{"formula": "zinc-blende ZnSe", "sg": "F-43m", "case": "complex formed by a zinc-site vacancy and hydrogen in an interstitial position, charge -1, atom: Se with 1 H at 1.48 Å and 3 Zn at 2.50 to 2.51 Å, 1.5 Å from the defect", "xc": "PBEsol ΔSCF on r2SCAN geometries", "remark": "such values missed their lab check, which had only other elements", "core-level Se 3d binding-energy shift (relative to the perfect crystal) [eV]": 0.56}
{"formula": "amorphous HfO2 on monolayer WSe2", "case": "Se atom (bonded to 3 W at 2.51 to 2.52 Å; 3.1 Å from the defect's centre; 1.6 Å into the monolayer WSe2 from the interface) at an O dangling bond (backed by two Hf) with F in place of the O (charge 0; 1.4 Å into the amorphous HfO2 from the interface) in a stack", "xc": "PBEsol ΔSCF on HSE06+D3(BJ) geometries", "remark": "atoms' shifts narrowly missed their lab check; one small model of the interface", "core-level Se 3d binding-energy shift (relative to the mean line inside the monolayer WSe2 without the defect) [eV]": -0.05, "initial-state part of the Se 3d shift (relative to the mean line inside the monolayer WSe2 without the defect) [eV]": -0.05, "final-state (screening) part of the Se 3d shift (relative to the mean line inside the monolayer WSe2 without the defect) [eV]": 0.00}